First-principles data

When the (100) surface of ordered In0.6Al0.4Sb (space group #119) (thickness t = 9.0 Å) is calculated with DFT (LDA), the computed Eg^dir is 0.764 eV.